Simulation summary

- monoclinic ScZrCu$_2$As$_3$(102) slab (space group No. 11): r²SCAN surface energy 0.70 J/m²
- monoclinic (SF$_6$)(F$_2$) (space group No. 12), (11-3) facet: r2SCAN+rVV10 surface energy 0.07 J/m²
- tetragonal Pr$_3$RhTe$_4$(112) slab (space group No. 122): r2SCAN+rVV10 surface energy 0.83 J/m²
- tetragonal YNi$_4$P$_4$(103) slab (space group No. 123), no spin: r²SCAN surface energy 1.01 J/m²
- orthorhombic Y$_2$MoN$_4$(001) slab (space group No. 62): r²SCAN surface energy 1.46 J/m²
- cubic Hf$_2$IrZn(110) slab (space group No. 225): r²SCAN surface energy 1.45 J/m²
- alpha-cristobalite SiO$_2$(110) slab: r²SCAN surface energy 1.98 J/m² [experiment: SiO2 (amorphous): mean surface energy 0.26 J/m² (296 K, total surface energy (enthalpy), heat of solution)]
- B-V2O5 (space group C2/c), (111) surface: r2SCAN+U+rVV10 surface energy 0.53 J/m²
- rhombohedral Sc$_3$CrO$_6$(21-31) slab (space group No. 148): r²SCAN surface energy 1.53 J/m²
- monoclinic Cs$_3$BiO(001) slab (space group No. 8): r2SCAN+rVV10 surface energy 0.27 J/m²
- monoclinic Ti$_3$Pd$_2$AuBN$_2$(001) slab (space group No. 10): r²SCAN surface energy 1.22 J/m²
- AlTi6O3 (space group P63/mmc), (0001) surface, another cut: PBEsol surface energy 2.57 J/m²
- cubic TmHfN$_2$(100) slab (space group No. 227): r²SCAN surface energy 1.54 J/m²
- TiW17S36 (space group P-6m2), (0001) surface: r2SCAN+rVV10 surface energy 0.20 J/m²
- orthorhombic CaSn$_2$Bi(131) slab (space group No. 63): r2SCAN+rVV10 surface energy 0.60 J/m²
- orthorhombic Ac$_3$CBi(010) slab (space group No. 62): r²SCAN surface energy 0.62 J/m²